Simulation summary

Y2ScRh3 [P4/mmm] by DFT (PBEsol) -> heat of formation -0.85 eV per atom